Computed values

crystal; system; method; ionization energy [eV]
antifluorite magnesium silicide(111) surface; film thickness 18.3 Å; r²SCAN; 3.3